{"formula": "Nb1 Si4 Ti1 (010)", "sg": "No. 38", "case": "7.0-Å-thick slab", "xc": "PBE", "work function [eV]": 4.53}